Calculated properties

Crystal, Space group, Case, Functional, Remark, Result
N2ScY, "P4/mmm, #123", -, rSCAN, -, ΔE_f -2.04 eV/atom
Co3Ni3Ru2, "P-4m2, #115", -, MS2, -, magnetization M 1.19 μB per atom
BiMn, "P63/mmc, #194", -1.5% isotropic strain within the (11-20) plane, DFT (PBE), -, atomic volume 23.5 Å^3/atom
NbO5Ta, "Pmmm, #47", -, DFT (PBEsol), "doubtful: the cells may differ in a second way, such as a distortion that only some of them made, so their differences needn't come from the stated change", ΔE relative to the P2/m configuration -0.186 meV per atom
rutile O2V, "P42/mnm, #136", -, DFT (PBEsol), -, magnetization M 0.33 μB per atom
Li2VNbO6, R3, -, PET-OMAD-S (machine-learned potential), -, min. optical phonon freq. at Γ (imag. as negative) 155.8 cm-1
ordered LiBr0.75Cl0.25, "Pm-3m, #221", -, DFT (PBE), -, atomic volume 20.0 Å^3/atom
delta-NTi, -, at 9 GPa, MEAM (force field), without LO-TO splitting, highest phonon wavenumber at q = 0 (without LO–TO splitting) 490 cm-1
BiBrSe, "Pnma, #62", -, PBE+D3(BJ), -, atomic volume 29.2 Å^3/atom
ordered Ga0.5Al0.5P0.75As0.25, "Amm2, #38", -, PET-OMat-S (machine-learned potential), -, atomic volume 21.5 Å^3/atom
SnSi11, Cm, -, GFN1-xTB (tight binding), -, polycrystalline longitudinal elastic wave velocity v_l 7.295 km/s; aggregate shear-wave velocity V_S 4.036 km/s; elastic-constant Debye temperature T_D 473.2 K
CCr4Mo4N7, "P3m1, #156", +2% isotropic strain within the (0001) plane, DFT (PBE), doubtful, N(E) within ~0.4 eV of E_F 0.619 states/eV per atom; total energy per atom referenced to zero strain 14.55 meV per atom; average in-plane stress (tensile positive) 12.31 GPa